We ran DFT (PBEsol) on monoclinic BaAg2SiS2Te2 (C2, No. 5) and found that its mean electron mass is 0.46 m_e. When rhombohedral Te2As2S (R-3m, No. 166) is calculated with rVV10, the mean electron mass is 0.08 m_e. When Ag3SO4F (P-43m) is calculated with optPBE-vdW, the mean electron mass is 0.42 m_e. When rhombohedral H6S2IBr (R3m, No. 160) is calculated with r2SCAN-L (remark: doubtful), the mean electron mass is 0.75 m_e.